Calculated properties

Crystal & Case & Method & Lowest zone-center optical phonon frequency (negative if imaginary) [cm^-1] \\
\hline
cubic SnBaO3 & +0.75% uniaxial strain parallel to [110] & PBEsol & 121.5 \\